Computed values

A Zn atom (bonded to 3 O and 1 H; to 3 O without the defect; 1.89 Å from the defect) at an O vacancy holding two H (charge 0; as two H on metals; the missing O was bonded to 2 In and 1 Ga; nearest metals Ga at 1.8 Å, In at 2.3 Å, Zn at 2.8 Å, In at 2.9 Å and Zn at 3.5 Å) in a-InGaZnO4 (cooling rate 270 K/ps) was studied in DFT-r2SCAN (remark: not checked against measurements; a learned potential made the glass; includes a lasting rearrangement of the glass; with the core hole its sign may differ), where its Zn 1s XPS binding energy shift (initial-state approximation) referenced to the mean of all Zn sites in the defect-free film equals 0.36 eV and its defect-induced initial-state shift in the Zn 1s binding energy of the same atom equals -0.33 eV.